According to DFT-r2SCAN, orthorhombic LiBaYS$_{3}$ [#63] has a hull distance of 0.0 meV per atom, a cohesive energy of the solid of 5.02 eV atom⁻¹ and a theoretical density of 3.84 g/cc.
According to DFT-r2SCAN, tetragonal Sr$_{5}$Pb$_{3}$ [#140] has a shortest Pb–Pb distance of 3.06 Å and a first-neighbor distance r(Sr–Pb) of 3.38 Å.
At the DFT-r2SCAN level, monoclinic La$_{2}$ZnSn$_{2}$ [#12] shows a C44 of 61.1 GPa, a C55 of 29.3 GPa, a C66 of 33.2 GPa, a C15 of 14.8 GPa, a C25 of -1.0 GPa and a C35 of 13.9 GPa.
According to r2SCAN shifted to the HSE06 gap+SOC, monoclinic Bi$_{2}$SeSI$_{2}$ [#6] has a calculated excess of the optical onset over the energy gap of 0.23 eV, an energy at which direct absorption first reaches 10 per micrometre of 1.74 eV, a direct optical absorption coefficient α at λ = 589 nm of 19 per μm and an ideal solar conversion efficiency of a 0.5 micron thick PV cell without phonon-assisted absorption of 26.4 %.
At the DFT-r2SCAN level, Sc2FeIr9 [P4/mmm] shows an unsigned on-site spin magnetic moment (Fe, w/ SOC) of 3.20 μ_B.
According to DFT-r2SCAN, YBi2RuO8 [Cmmm] has a bulk modulus B of 142 GPa.
At the DFT-r2SCAN level, monoclinic Sc$_{8}$Ni$_{2}$Ru [#12] shows a shear elastic modulus of 27.7 GPa, an elastic modulus (E) of 74.8 GPa, a Poisson ratio of 0.35, a theoretical density of 4.44 g/cc, a bulk modulus (K) of 83.3 GPa and an elastic anisotropy index Aᵁ of 0.31.
At the DFT-r2SCAN level, monoclinic CaMg$_{3}$Ga [#11] shows an average volume per atom of 25 Å3/atom.
At the r2SCAN shifted to the HSE06 gap level, monoclinic K$_{4}$W$_{2}$O$_{6}$S$_{2}$·3H$_{2}$O [#15] shows a zero-frequency electronic refractive index of 1.73, an optical dielectric constant of 3.01, a refractive index at 589 nm of 1.77, a zero-frequency electronic birefringence Δn(0) of 0.080, a birefringence value (Δn) at λ = 589 nm of 0.097 and a constringence of 27.
At the DFT-r2SCAN level, cubic ErH3 shows a real relative permittivity (n² − k²) at 633 nm of 10 and an optical dielectric constant (imaginary part, 633 nm) of 14.
According to DFT-r2SCAN, orthorhombic Ba$_{3}$Zn$_{3}$Si$_{2}$ [#63] has an interband ε$_{2}$ at 3 eV of 10 and an interband ε$_{2}$ at 5 eV of 6.3.
According to DFT-r2SCAN, orthorhombic Y$_{3}$RuPt$_{2}$In$_{2}$Sn [#38] has a first-neighbor distance r(Ru–Sn) of 2.71 Å, a first-neighbor distance r(Ru–In) of 2.78 Å, a first-neighbor distance r(Pt–Sn) of 2.89 Å and a first-neighbor distance r(Y–Pt) of 3.00 Å.
According to DFT-r2SCAN, trigonal Zr$_{2}$Se$_{3}$ [#163] has an optical absorption per unit volume of a small spherical particle in water between 400 and 700 nm of 15 μm²/μm³ and an optical absorption per unit volume of a small spherical particle in water between 700 and 1350 nm of 11 μm²/μm³.
According to r2SCAN+U, orthorhombic Ac$_{3}$NpO$_{7}$ [#63] has a first-neighbor distance r(Np–O) of 2.12 Å and a first-neighbor distance r(Ac–O) of 2.43 Å.
According to r2SCAN+rVV10, triclinic C$_{20}$H$_{20}$AsF$_{6}$O$_{4}$S$_{8}$ [#2] has a mean Bader basin volume V$_{Bader}$ of C of 8.9 Å^3, a mean Bader basin volume V$_{Bader}$ of H of 6.1 Å^3, a mean Bader basin volume V$_{Bader}$ of As of 5.0 Å^3, a mean Bader basin volume V$_{Bader}$ of O of 13.9 Å^3, a mean Bader basin volume V$_{Bader}$ of S of 23.2 Å^3 and a mean Bader basin volume V$_{Bader}$ of F of 14.9 Å^3.
At the DFT-r2SCAN level, YbNb(BO3)2 [R-3] shows a DOS at the Fermi level (SOC included) of 0.59 per eV per atom.